{"formula": "vacant arsenic site near the boundary between the Al2O3 overlayer and indium-terminated InAs(001)", "case": "depth 5.1 Å into InAs from interface 1 (top cation-terminated InAs(001)/Al2O3 interface), bonded to 4 In", "xc": "HSE06", "remark": "one site in one model; one charge is only metastable; this method missed its lab check", "trap energy ET − Ev in InAs band-edge reference, vertical transition +1 → 0 [eV]": 1.10, "lattice relaxation energy following the vertical +1 → 0 transition [eV]": 0.35, "trap energy ET − Ev in InAs band-edge reference, vertical transition 0 → +1 [eV]": 0.31, "lattice relaxation energy following the vertical 0 → +1 transition [eV]": 0.44, "ΔQ (+1/0) [amu^½ Å]": 8.9}